DFT results

Formula, Symmetry, System, Functional, Remark, Energy relative to the P-6m2 phase [meV/atom]
TiV, R-3m, -, LDA, doubtful: it includes the strain energy of another functional's geometry, -1.10
boron nitride, P63/mmc, started as NiAs type, LDA, doubtful: it includes the strain energy of another functional's geometry, 1678
indium monosulfide, P63/mmc, -, LDA, doubtful: it includes the strain energy of another functional's geometry, 0.27
beta-gallium selenide, -, -, HSE06, doubtful: it includes the strain energy of another functional's geometry, 1.56
RhCo, R-3m, -, LDA, doubtful: it includes the strain energy of another functional's geometry, 20.11
α′-Ag3In, -, -, WC, doubtful: it includes the strain energy of another functional's geometry, -81.29
TiTa, Cmmm, -, PET-MAD-S 1.6 (machine-learned potential), doubtful: it relaxed to a cell whose proportions differ from the given one's by over 8%, -59.95
TiNbN2, P4/mmm, -, r2SCAN, doubtful: it includes the strain energy of another functional's geometry, -31.24